DFT results

Crystal	Symmetry	Method	Remark	Polycrystalline P-wave velocity [km s⁻¹]	S-wave velocity of the polycrystalline material [km s⁻¹]	θ_D from elastic constants [K]	experimental value
rock-salt GaAs	Fm-3m	PET-OMat-S (machine-learned potential)	-	3.733	1.783	221.7	GaAs (F-43m): longitudinal speed of sound 5.12 km/s, transverse speed of sound 3.35 km/s (single crystal, 300 K, piezoelectrically active shear mode); GaAs (zinc blende, F-43m): Debye temperature 348 K (from elastic constants)
Ga1 In3 P3 Sb1	#160	GGA-PBEsol	-	4.503	2.456	275.1	-
Nb1 Si8 Ta1 W2	#2	GGA-PBEsol	-	7.101	4.438	605.8	-
zinc-blende GaSb	#216	PBE+D3	doubtful	4.070	2.300	245.3	longitudinal speed of sound 4.3 km/s, transverse speed of sound 2.52 km/s, Debye temperature 266.1 K (zincblende, from elastic constants, referred to 0 K)